DFT results

With r2SCAN+rVV10, we obtain for a single Sn adatom on Pt(100) a nearest Pt neighbor distance at the minimum-energy binding site of 2.67 angstrom, an adatom height at the lowest-energy site, relative to the outermost atom of the clean surface of 1.83 angstrom, a Bader charge at the most stable site of 0.81 e and a size of the adatom's Hirshfeld spin moment at its lowest-energy binding site of 0.00 μ_B.